Simulation summary

In2GaAlSe6 (Cm) was studied in PBEsol (remark: doubtful: the result may have an error that comes from the set-up or the analysis), where its average first-shell bond length around the Se site equals 2.643 Å.
SnGeBi4Se8 (#12) was studied in rev-vdW-DF2, where its average first-shell bond length around the Se site equals 2.967 Å.